Calculations on N substituting for O (next to 1 Ge) in Ni4TiGeO8 in F-43m (3.12% N) with PBEsol (remark: not the ground state) yield a total spin moment per cell of 31 μ_B and a maximum atom-resolved spin moment of 1.511 μ_B.